Formula, Case, Theory, Remark, "Passivation reaction energy (exothermic negative), chemical potentials from N2 and H2 molecules, Fermi level at midgap of amorphous InGaZnO4 [eV]", "Passivation reaction energy (negative if exothermic) from NH3, releasing H2, Fermi level at mid-gap of amorphous InGaZnO4 [eV]"
V_O–NH complex near the a-SiO2/a-InGaZnO4 interface (model 2), 3.2 Å into the amorphous InGaZnO4 from interface 1, DFT (r2SCAN), one site in one model; a nearby site is lower; a lower state of another sort isn't counted; a lower structure may be missing; the passivant doesn't stay bonded at the defect; not checked against measurements, -0.65, 0.34